DFT results

crystal, symmetry, system, theory, remark, result, lab value
orthorhombic TlO4Cl, -, "(001)-oriented surface, 3.7 Å film", HSE, -, calculated band gap 5.9 eV, -
TaPt, Pmma, "(001) surface, 9.9 Å film", r²SCAN, -, work function 4.1 eV, -
β-cristobalite SiO2, I-42d, "point defect Cr(Si), 1 in 16", HSE, -, calculated widest gap near the Fermi level 4.302 eV; calculated gap between filled and empty levels 4.302 eV; net spin moment of the cell 2 μB; largest spin moment on one atom 1.625 μB, "undoped SiO2 (quartz, P3121): band gap 9.0 eV (approximate)"
V3Ni5, Pbam, "neutral Ni vacancy (site 1 of 3), 32-atom cell, Ni-rich", GGA-PBEsol, -, formation energy 2.3 eV, -
LaTa2Fe3, P4/mmm, -, HSE, -, calculated band gap 0.0 eV, -
TiNi4, I4/m, "(110)-oriented surface, 15.9 Å film", WC, doubtful: it includes the strain energy of another functional's geometry, surface energy 2.7 J/m2, -
Fe3Ni5, R3m, "Al substituting for Ni (site 1 of 5), 5% Al", r²SCAN, -, density of states within about 0.4 eV of the Fermi level 0.891 states/eV per atom; spin polarisation near the Fermi level -67.51 %; net spin moment of the cell 45.1 μB; largest spin moment on one atom 2.800 μB, -
VSnS4, Imma, "(110)-oriented surface, 7.4 Å film", HSE, doubtful, spin polarisation near the Fermi level 3.48 %, -